Simulation summary

compound	symmetry	case	theory	volume [Å³/atom]
Zn3HgSe2Te2	R3m	-1% [1-100] uniaxial strain	Stillinger-Weber (force field)	27
ZnSb2	Immm	-	HSE06 hybrid DFT	25
IrAgCu3 intermetallic	Cm	+2.4% biaxial strain parallel to (001)	SOGGA11	15
YScIn2N4	R-3m	at 15 GPa	r2SCAN meta-GGA	12